GeSiO4 in P21, monoclinic (-0.8% biaxial strain in the (001) plane) was studied in MACE-MPA-0 (machine-learned potential), where its energy relative to the unstrained cell equals 0.325 meV/atom and its mean in-plane stress, positive in tension equals -0.416 GPa. MoPb2 in P6422, hexagonal (-1.5% uniaxial strain along [1-100]) was studied in EAM (force field), where its energy relative to the unstrained cell equals 1.575 meV/atom and its uniaxial stress, positive in tension equals -1.346 GPa. antiperovskite Ca3SnO in Pm-3m (+0.75% biaxial strain in the (001) plane) was studied in optB86b-vdW, where its energy relative to the unstrained cell equals 0.843 meV/atom and its mean in-plane stress, positive in tension equals 0.941 GPa. WMoS4 in P-6m2, hexagonal (+1.5% biaxial strain in the (0001) plane) was studied in PBE+D3(BJ), where its energy relative to the unstrained cell equals 6.558 meV/atom and its mean in-plane stress, positive in tension equals 4.159 GPa. Within SevenNet-l3i5 (machine-learned potential), Sc4InN5 in C2/m, monoclinic (-1% biaxial strain in the (001) plane) is found to have an energy relative to the unstrained cell of 2.921 meV/atom and a mean in-plane stress, positive in tension of -4.041 GPa. Within GGA-PBE, Mg5Zn2O7 in C2/m, monoclinic (-1.5% biaxial strain in the (100) plane) is found to have an energy relative to the unstrained cell of 4.994 meV/atom and a mean in-plane stress, positive in tension of -5.329 GPa. Within SevenNet-0 (machine-learned potential), SrCaRu2O6 in I-42m, tetragonal (+2% uniaxial strain along [100], other dimensions held) is found to have an energy relative to the unstrained cell of 2.909 meV/atom and a uniaxial stress, positive in tension of 3.759 GPa. Within DFT-LDA, In2GaAlO6 in Cm (+0.75% uniaxial strain along [010]) is found to have an energy relative to the unstrained cell of 0.285 meV/atom and a uniaxial stress, positive in tension of 1.411 GPa.